Simulation summary

Task: estimate the r²SCAN+rVV10 result for Sr2Bi3 (space group Immm).
Answer: average Bader volume per Sr atom 21.7 Å3 and average Bader volume per Bi atom 44.0 Å3

Task: estimate the r2SCAN meta-GGA result for Ca2Rh3IrAs4 (space group No. 115).
Answer: bulk modulus 134 GPa

Task: estimate the r²SCAN+U result for MgSc2V2O8 (space group No. 5).
Answer: dE_g/dP -0.6 meV/GPa, computed hydrostatic deformation potential of the gap (dE_g/dlnV) 0.07 eV, computed slope of the minimum direct gap vs. ln(V/V0) 0.00 eV, relative change in magnetic moment per unit volumetric strain, (dM/M)/(dV/V) 0.23 and bulk modulus −V(∂P/∂V) 108 GPa

Task: estimate the r2SCAN meta-GGA result for YMg16Al12 (space group No. 217).
Answer: 450 nm reflectance 81 %, 550 nm reflectance 81 %, 633 nm reflectance 82 % and 650 nm reflectance 81 %

Q: What does r2SCAN meta-GGA give for Hf4AuSb (space group C2/m)?
A: The volume per atom is 21.0 Å^3/atom.

Q: What does r2SCAN meta-GGA give for TmCu4Al8 (space group I4/mmm)?
A: The width of the hyperbolic region is 0.00 eV and the average interband ε₂ between 800 and 2500 nm is 61.

Q: What does r2SCAN meta-GGA give for Y6GaSe5 (space group C2/m)?
A: The ΔHf is -1.87 eV/atom.

Task: estimate the r2SCAN meta-GGA result for NbV3Ga2 (space group C2/m).
Answer: computed band gap 0.00 eV